Calculated properties

compound; symmetry; theory; remark; energy of mixing from InGaN2 and InGaAs2 in the Pmc21 structure [meV/atom]
InGaAsN; Pmc2_1, #26; AM05; doubtful: it includes the strain energy of another functional's geometry; 97.83